DFT results

Q: What does GGA-PBEsol give for NbTi2HfSi8 (Amm2) (ε_biax = +1.5% in the (001) plane)?
A: The cell parameter a is 7.289 Å, the b is 3.602 Å, the c-axis length is 13.57 Å, the density is 5.516 g/cc, the ⟨d_NN⟩ is 2.537 Å and the minimum first-shell distance around Hf is 2.678 Å.

Task: estimate the GGA-PBEsol result for Cs2TeI6 (Fm-3m) (+1% uniaxial strain along [111]).
Answer: cell parameter a 11.63 Å, density 4.875 g/cc, ⟨d_NN⟩ 3.192 Å, minimum first-shell distance around Te 2.934 Å, maximum distance from Te to its first-shell neighbors 2.934 Å and average transverse strain -0.212 %
As measured, unstrained Cs2TeI6 (cubic, Fm-3m) has a = 11.72 Å and a density of 4.7 g/cm³.